Crystal	System	Theory	Remark	Result
sphalerite-type GaN with Li and Nb occupying 8.33% and 8.33% of the cation sublattice, respectively	stress-free, Ga40Li4Nb4N48 SQS supercell, one configuration	r2SCAN+rVV10	-	Bader charge of Ga (average) 1.64 e; Bader charge of Nb (average) 2.34 e; Bader charge of Li (average) 0.87 e; Bader charge of N (average) -1.64 e
gas-phase dissociative ionization e⁻ + AuMe(PMe3) → AuMe + PMe3⁺ + 2 e⁻	-	r2SCAN-D4//ωB97X-D3(BJ)	not checked against measurements	thermochemical threshold at 0 K 9.60 eV
amorphous TiO2 with 4.1 OH/nm²	reaction O-H* + HfCl4 → O-HfCl3* + HCl at a full inhibitor layer of trimethoxy(propyl)silane (bound by Si(nPr)(OMe)3 + H* → SiC5H13O2* + CH4O; 2.0 per nm²), less one molecule per cell,, supercell area of 1.46 nm²	ωB97M-V//r2SCAN+rVV10	not checked against measurements; an unconfirmed saddle; one patch of a glass that a learned potential made	ETS relative to the separated reactants -1.23 eV; reaction barrier from the adsorbed state 0.77 eV; increase in TS energy caused by the inhibitor, relative to the uninhibited surface, each at its best site 0.21 eV
Ga-Zn-O in the amorphous phase (Ga:Zn at. ratio 2:1)	O atom (bonded to 2 Ga and 1 Zn; 3.26 Å from the defect) at an O vacancy holding one H (charge +1; as H on metal; the missing O was bonded to 3 Ga; nearest metals Ga at 1.8 Å, Ga at 2.0 Å, Ga at 2.3 Å, Zn at 3.2 Å and Ga at 3.3 Å)	r2SCAN	such values missed their lab check; a learned potential made the glass	electric quadrupole coupling constant C_Q of the O-17 nucleus 6.20 MHz; electric field gradient asymmetry parameter 0.63
amorphous In-Ga-Zn oxide (In:Ga:Zn = 5:1:3)	O atom (bonded to 3 In and 1 Zn at 2.00 to 2.31 Å), defect-free, quenched sample 2	HSE06 on r2SCAN geometries	such values missed their lab check; a learned potential made the glass	electric quadrupole coupling constant C_Q of the O-17 nucleus -2.30 MHz
bare TiN(100) surface	reaction MoO2Cl2 → MoO2Cl* + Cl* at a full inhibitor layer of ethanethiol (bound by EtSH → C2H5S* + ½ H2; 5.0 per nm²), less one molecule per cell,, supercell area of 1.78 nm²	rev-vdW-DF2//r2SCAN+rVV10	not checked against measurements; its electronic state is in doubt; other bonds change too; the inhibitors move aside, over an unknown barrier	ΔE_rxn (separated reactants → adsorbed products) -2.53 eV
Si(100)-(2×1), with one H on each dimer atom	gain peak (mostly the antisymmetric deformation of CH3 bonded to C) in the infrared difference spectrum (after less before, reacting groups only, field normal to the surface, 20 cm-1 line width) of the step Si-H* + Si(nPr)(OMe)3 → Si-Si(nPr)(OMe)2* + MeOH, 1.2 nm² cell	r2SCAN+rVV10	the product may have lower forms	harm. freq. 1482 cm-1
2H-WS2	Sb at the W position	r2SCAN+rVV10	-	minimum Sb–S interatomic distance in charge state 0 2.49 Å; Sb off-site displacement, q = 0 0.14 Å; minimum Sb–S interatomic distance in charge state -1 2.49 Å; Sb off-site displacement, q = -1 0.12 Å; minimum Sb–S interatomic distance in charge state -2 2.55 Å; Sb off-site displacement, q = -2 0.05 Å
amorphous In-Ga-Zn-O (In:Ga:Zn = 3:1:1)	O atom (bonded to 3 In; 3.49 Å from the defect) at interstitial H (charge -1; as H on metal; nearest metals In at 1.9 Å, In at 2.1 Å, In at 2.9 Å, In at 3.2 Å and In at 3.7 Å)	r2SCAN	not checked against measurements; a learned potential made the glass; usually not the lowest form at this charge; includes a lasting rearrangement of the glass; without the cell's charged background, about 0.2 eV higher per unit of positive charge; with the core hole its sign may differ	O 1s binding energy shift in the initial-state approximation, relative to the O mean in the pristine film -0.35 eV; O 1s binding energy shift in the initial-state approximation, relative to the same atom without the defect -0.07 eV
substitutional Mo on the Al site at the Σ5(310)[001] symmetric tilt grain boundary of CsCl-type RuAl	solute coverage 1.18 atoms/nm²	PBEsol + Landauer transport	the same calculation in r2SCAN missed its lab check on pure metals' clean boundaries; the solute hardly binds there; the solute's site lies off the boundary plane; may not be converged	ΔRA relative to the clean boundary 0.040 fΩ m²; specific resistance (resistance × area) 2.29 fΩ m²; mean electron reflection probability 75.0 %; area-normalized Landauer conductance 0.3279 ×10¹⁵ S/m²
B-substituted wurtzite AlN (25% of all cation sites) with substitution limited to every second c-plane cation layer	Al36B12N48 periodic cell, no epitaxial constraint, relaxed lattice	PBEsol	-	ε⊥(0) relative to c at fixed strain 9.67; ε33^S (static) 10.22
gas-phase reaction IrCl3 + NH3 → IrCl2(NH2) + HCl	-	transition-state theory on r2SCAN-D4//PBE0-D3(BJ)	not checked against measurements; the products need a change of spin; the barrier from the reactants' complex may be much higher	lg(k′/s⁻¹) at 200 °C and 100 Pa coreactant partial pressure, pseudo-first-order 2.1; lg(k′/s⁻¹) at 300 °C and 100 Pa coreactant partial pressure, pseudo-first-order 2.2; lg(k′/s⁻¹) at 400 °C and 100 Pa coreactant partial pressure, pseudo-first-order 2.4
V_O with 2 added Cl near the a-HfO2/a-In2O3 interface	a-In2O3 side of interface 1, d = 0.6 Å	HSE06	one site in one model; a metastable level; the glass itself may hold the carrier; includes a wider rearrangement of the stack; this method missed its lab check	defect level (+2/+1) above EV of a-In2O3 1.35 eV
low-density amorphous InGaZnO4 (4.75 g/cm³)	O atom (bonded to 2 In and 2 Zn; 2.70 Å from the defect) at an O vacancy holding one H (charge +1; as H on metal; the missing O was bonded to 2 In, 1 Ga and 1 Zn; nearest metals Zn at 2.1 Å, Ga at 2.2 Å, In at 2.6 Å, In at 2.7 Å and Ga at 3.3 Å)	HSE06 on r2SCAN geometries	such values missed their lab check; a learned potential made the glass	electric quadrupole coupling constant C_Q of the O-17 nucleus -3.30 MHz
diamond-cubic Ge	substitutional Sb, q = +1, without phonon-carrier scattering	PBEsol (partly with r2SCAN force constants) + T-matrix and Boltzmann transport	the same calculation in r2SCAN missed its lab check on dopants that give free carriers; the host's gap nearly or wholly closes in this functional	kL (300 K, defect conc. 1e17 cm⁻³) 49.9 W/(m K); 300 K lattice thermal conductivity at a defect density of 1E18 cm-3 49.8 W/(m K); kL (300 K, defect conc. 1e19 cm⁻³) 48.6 W/(m K); phonon thermal conductivity at room temperature and a defect density of 1 × 10²⁰ cm⁻³ 41.6 W/(m K); 300 K lattice thermal conductivity at a defect density of 1E21 cm-3 25.7 W/(m K)
F-decorated bcc W(110)/fcc Cu(111) interface (7 F atoms per nm²)	bottom-to-top order, 14:18 surface-cell match, maximum strain 1.3%, 6° twist between close-packed rows of successive crystals	r2SCAN	this method missed its lab check; an idealized interface; the parted faces rebuild; a lower structure may exist	lowest work of separation over all cuts 1.89 J/m²